DFT results

[WC] ordered Ba₀.₅Sr₀.₅TiO₃ [No. 225] (remark: doubtful: it includes the strain energy of another functional's geometry): formation energy referenced to the Pm3̄m phases of SrTiO₃ and BaTiO₃ = 6.222 meV/atom